Calculated properties

Within DFT-LDA, L10 MnAl is found to have a softest optical mode frequency at q = 0 (negative if unstable) of 298.8 cm⁻¹.
Si4GeSn3 (space group P2) (+2.4% uniaxial strain along [001]) was studied in r2SCAN meta-GGA, where its softest optical mode frequency at q = 0 (negative if unstable) equals 61.37 cm⁻¹.
Within PET-OMat-S (machine-learned potential), PtAuSn4 (space group P4/mmm) is found to have a softest optical mode frequency at q = 0 (negative if unstable) of 35.69 cm⁻¹.
Within PET-OMat-S (machine-learned potential), WHfSi2 (space group P21/m, #11) is found to have a softest optical mode frequency at q = 0 (negative if unstable) of 109.5 cm⁻¹.
Within r2SCAN meta-GGA, MgLaCu2P2 (space group P-3m1, #164) is found to have a softest optical mode frequency at q = 0 (negative if unstable) of 101.3 cm⁻¹.
Within r2SCAN meta-GGA, ordered Cd0.25Zn0.75O (space group P-4m2, #115) is found to have a softest optical mode frequency at q = 0 (negative if unstable) of 64.30 cm⁻¹.
Al3B2As5 (space group Imm2, #44) was studied in DFT (PBEsol), where its softest optical mode frequency at q = 0 (negative if unstable) equals 69.41 cm⁻¹, its mean κ_lat (T = 300 K) equals 32.30 W/(m·K) and its average κL at room temperature (isotopically pure) equals 32.49 W/(m·K).
cubic double perovskite Pb2ScNbO6 was studied in r2SCAN meta-GGA, where its softest optical mode frequency at q = 0 (negative if unstable) equals -153.8 cm⁻¹, its mean clamped-ion dielectric constant equals 6.400, its mean long-wavelength refractive index equals 2.530 and its double refraction (ne − no) equals 0.000.
In2Al2P3As (space group R3m) (+3% biaxial strain in the (0001) plane) was studied in GFN1-xTB (tight binding), where its softest optical mode frequency at q = 0 (negative if unstable) equals 25.34 cm⁻¹.
HOF (space group P212121, #19) was studied in HSE06+D3, where its softest optical mode frequency at q = 0 (negative if unstable) equals 64.32 cm⁻¹.
Within SevenNet-l3i5 (machine-learned potential), Fe2PtPd (space group P4/mmm, #123) is found to have a softest optical mode frequency at q = 0 (negative if unstable) of -73.54 cm⁻¹.
Within r2SCAN meta-GGA, TaZnAl2 (space group I-4m2) is found to have a softest optical mode frequency at q = 0 (negative if unstable) of 135.0 cm⁻¹.
HfZr2TiO8 (space group I-42m) (-1% biaxial strain in the (001) plane) was studied in r2SCAN meta-GGA, where its softest optical mode frequency at q = 0 (negative if unstable) equals 108.5 cm⁻¹.
Within PET-OMat-S (machine-learned potential), HfIrCu4 (space group F-43m) is found to have a softest optical mode frequency at q = 0 (negative if unstable) of 101.3 cm⁻¹.
ordered Sn0.5Si0.5O2 (space group Cmmm, #65) (+2% [001] uniaxial strain) was studied in DFT (PBEsol), where its softest optical mode frequency at q = 0 (negative if unstable) equals 142.6 cm⁻¹ and its average κL at room temperature (isotopically pure) equals 21.45 W/(m·K).
WCo5 (space group P-62m) was studied in PET-OMat-S (machine-learned potential), where its softest optical mode frequency at q = 0 (negative if unstable) equals 147.2 cm⁻¹.
Within DFT (PBEsol), GaAlB3N5 (space group R3m, #160) (at 5 gigapascals) is found to have a softest optical mode frequency at q = 0 (negative if unstable) of 121.7 cm⁻¹.
Within DFT (PBEsol), WMoRu5Cu (space group Amm2, #38) is found to have a softest optical mode frequency at q = 0 (negative if unstable) of 108.4 cm⁻¹, a λep of 0.391 and an electron mean free path at room temperature of 5.354 nm.
Within PET-OMat-S+D3(BJ) (machine-learned potential), LaAgCdSb2 (space group P3m1) (at 3 GPa) is found to have a softest optical mode frequency at q = 0 (negative if unstable) of 48.20 cm⁻¹.
Cd2SSe (space group I41/amd) (+1.5% biaxial strain in the (001) plane, other dimensions held) was studied in DFT (PBEsol), where its softest optical mode frequency at q = 0 (negative if unstable) equals 42.47 cm⁻¹.
CaMo2O5 (space group P21/m, #11) (+1.5% equibiaxial strain in (100)) was studied in DFT (PBEsol) (remark: doubtful: it relaxed to a cell whose proportions differ from the given one's by over 8%), where its softest optical mode frequency at q = 0 (negative if unstable) equals 50.04 cm⁻¹.
2H-Au was studied in HSE06 hybrid DFT, where its softest optical mode frequency at q = 0 (negative if unstable) equals 42.11 cm⁻¹.
Within r2SCAN meta-GGA, wakefieldite (YVO4) (sheared by +1.5% between the [001] and [100] axes) is found to have a softest optical mode frequency at q = 0 (negative if unstable) of 92.26 cm⁻¹.
Within PET-OMAD-S (machine-learned potential), MgZn3Se3Te (space group P3m1) is found to have a softest optical mode frequency at q = 0 (negative if unstable) of 36.80 cm⁻¹.
AgHg2GaSe2S2 (space group Cm, #8) (lattice fixed to that of AgHg2InSe2S2) was studied in r2SCAN meta-GGA, where its softest optical mode frequency at q = 0 (negative if unstable) equals 23.66 cm⁻¹.
Within r2SCAN meta-GGA, ilmenite-type ZnTiO3 (under uniaxial strain of +2.25% in the [0001] direction, other dimensions fixed) is found to have a softest optical mode frequency at q = 0 (negative if unstable) of 126.5 cm⁻¹, a mean clamped-ion dielectric constant of 5.276, a mean long-wavelength refractive index of 2.297 and a double refraction (ne − no) of -0.210.
Within r2SCAN meta-GGA, ordered Ta1.5Nb0.5Mo (space group P4/mmm, #123) is found to have a softest optical mode frequency at q = 0 (negative if unstable) of 52.76 cm⁻¹.
Within DFT (PBEsol), Sc2S2Se (space group Immm) is found to have a softest optical mode frequency at q = 0 (negative if unstable) of 69.69 cm⁻¹, a mean clamped-ion dielectric constant of 9.225, a mean κ_lat (T = 300 K) of 9.206 W/(m·K), an average κL at room temperature (isotopically pure) of 9.309 W/(m·K) and a mean long-wavelength refractive index of 3.037.
CdSnS2 (space group C2/m, #12) (lattice fixed to that of PbSnS2) was studied in DFT (PBEsol), where its softest optical mode frequency at q = 0 (negative if unstable) equals -84.03 cm⁻¹.
Within r2SCAN meta-GGA, Ti2Ag (space group I4/mmm, #139) (-1.5% [001] uniaxial strain) is found to have a softest optical mode frequency at q = 0 (negative if unstable) of 133.4 cm⁻¹.
Ca2Ag2SeTeF2 (space group P4mm, #99) was studied in DFT (PBEsol), where its softest optical mode frequency at q = 0 (negative if unstable) equals 49.72 cm⁻¹.
Within r2SCAN meta-GGA, Ir2PdLi3 (space group Cmmm, #65) is found to have a softest optical mode frequency at q = 0 (negative if unstable) of 14.15 cm⁻¹.